DFT-HSE06 predicts that KAtBr2 [R-3m] has a calculated minimum direct band gap of 2.59 eV, a calculated band gap in the presence of spin-orbit coupling of 2.04 eV and a calculated SOC-corrected minimum direct gap of 2.16 eV.
DFT-HSE06 gives RbTlMn2Br8 [No. 147] a calculated minimum direct band gap of 1.75 eV and a calculated band gap in the presence of spin-orbit coupling of 1.67 eV.